amorphous InGaZnO4 of low density (5.24 g/cm³), O atom (bonded to 1 In and 2 Zn; 3.01 Å from the defect) at an O vacancy (charge +2; the missing O was bonded to 2 Ga and 1 Zn; nearest metals Ga at 1.8 Å, Ga at 2.0 Å, Zn at 2.3 Å, Zn at 3.0 Å and Zn at 3.7 Å) / r²SCAN (remark: not checked against measurements; a learned potential made the glass; includes a lasting rearrangement of the glass; without the cell's charged background, about 0.2 eV higher per unit of positive charge; with the core hole its sign may differ) / initial-state ΔBE(O 1s) vs. the O mean in the defect-free film -0.09 eV / initial-state O 1s core-level shift (CLS) from the same atom's binding energy in the pristine structure -0.05 eV